Calculated properties

bare Ta(110) surface, ordered monolayer of the carboxylic acid C7H6O2 (R-COOH → RCOO* + ½ H2, R = phenyl), coverage 5.21 molecules nm⁻², 2 per surface cell | optB88-vdW on rev-vdW-DF2 geometries (remark: this kind of calculation missed its lab check; such changes were mostly too negative; noisy by about 0.05 eV; a carboxylate has bent over, and binds through its carbon too) | work function shift relative to the uncoated surface -1.21 eV
bare Au(111) surface, ordered monolayer of the phosphonic acid C7H9O3P (R-PO(OH)2 → RPO3H* + ½ H2, R = benzyl), coverage 4.58 molecules nm⁻², 2 per surface cell | BEEF-vdW on rev-vdW-DF2 geometries (remark: this kind of calculation missed its lab check; such changes were mostly too negative; without the herringbone reconstruction) | work function shift relative to the uncoated surface -0.04 eV
bare (0001) surface of θ-TaN ending in an Ta layer, ordered monolayer of the amine C10H6F17N (R-NH2 → RNH2*, R = 1H,1H,2H,2H-perfluorodecyl), coverage 3.36 molecules nm⁻², 1 per surface cell | BEEF-vdW on rev-vdW-DF2 geometries (remark: this kind of calculation missed its lab check; such changes were mostly too negative) | work function shift relative to the uncoated surface -1.33 eV
unmodified TiN (100) surface, ordered monolayer of the carboxylic acid C12H22O2 (R-COOH → RCOO* + ½ H2, R = undec-10-enyl), coverage 4.48 molecules nm⁻², 2 per surface cell | r2SCAN+rVV10 on rev-vdW-DF2 geometries (remark: this kind of calculation missed its lab check; such changes were mostly too negative) | work function shift relative to the uncoated surface 0.56 eV
bare Co(0001) surface, ordered monolayer of the carboxylic acid C12H24O3 (R-COOH → RCOO* + ½ H2, R = 11-hydroxyundecyl), coverage 4.76 molecules nm⁻², 1 per surface cell | r2SCAN+rVV10 on rev-vdW-DF2 geometries (remark: this kind of calculation missed its lab check; such changes were mostly too negative) | work function shift relative to the uncoated surface -2.25 eV
bare La₂O₃(0001) in its hexagonal polymorph, ordered monolayer of the amine C12H27N (R-NH2 → RNH2*, R = dodecyl), coverage 2.99 molecules nm⁻², 2 per surface cell | r2SCAN+rVV10 on rev-vdW-DF2 geometries (remark: this kind of calculation missed its lab check; such changes were mostly too negative) | work function shift ΔΦ on coating (vacuum-level step, excluding band bending) -1.12 eV
bare AlN(10-10), ordered monolayer of the phosphonic acid C4H11O3P (R-PO(OH)2 → RPO3H* + H*, R = butyl, H* on a surface anion), 3.24 molecules per nm², 1 per cell | optB88-vdW on rev-vdW-DF2 geometries (remark: this kind of calculation missed its lab check; such changes were mostly too negative; protons moved, so the layer isn't quite the equation's product) | work function shift ΔΦ on coating (vacuum-level step, excluding band bending) 0.71 eV
bare β-Mo2N(001), ordered monolayer of the thiol C6H6S (R-SH → RS* + ½ H2, R = phenyl), 3.69 molecules per nm², 2 per cell | rev-vdW-DF2 (remark: this kind of calculation missed its lab check; r2SCAN+rVV10's magnetism here may be an artefact; such changes were mostly too negative; a ring has leant over, and binds through its carbons) | work function shift relative to the uncoated surface -0.92 eV
bare Ni(111) surface, ordered monolayer of the alcohol C4H10O (R-OH → RO* + ½ H2, R = butyl), coverage 5.5 molecules nm⁻², 2 per surface cell | r2SCAN+rVV10 on rev-vdW-DF2 geometries (remark: this kind of calculation missed its lab check; such changes were mostly too negative) | work function shift relative to the uncoated surface -1.94 eV
hydroxylated rutile SnO2(110), with 4.7 terminal OH and 4.7 bridging OH per nm², ordered monolayer of the aminosilane C16H37NSi (O-H* + R-SiMe2(NMe2) → O-SiMe2R* + HNMe2, R = dodecyl), 3.11 molecules per nm², 2 per cell | BEEF-vdW on rev-vdW-DF2 geometries (remark: this kind of calculation missed its lab check; sensitive to the slab's thickness; such changes were mostly too negative) | work function shift ΔΦ on coating (vacuum-level step, excluding band bending) -0.36 eV
bare NiAl(110), ordered monolayer of the phosphonic acid C2H7O3P (R-PO(OH)2 → RPO3H* + ½ H2, R = ethyl), 3.46 molecules per nm², 2 per cell | r2SCAN+rVV10 on rev-vdW-DF2 geometries (remark: this kind of calculation missed its lab check; such changes were mostly too negative) | work function shift relative to the uncoated surface -1.83 eV
bare α-Al2O3(1-102), ordered monolayer of the thiol C12H26S (R-SH → RS* + H*, R = dodecyl, H* on a surface anion), 2.74 molecules per nm², 2 per cell | optB88-vdW on rev-vdW-DF2 geometries (remark: this kind of calculation missed its lab check; such changes were mostly too negative) | work function shift ΔΦ on coating (vacuum-level step, excluding band bending) 0.17 eV